DFT results

| compound | symmetry | functional | calculated band gap [eV] |
|---|---|---|---|
| SrAgP | I41md | r²SCAN | 0.27 |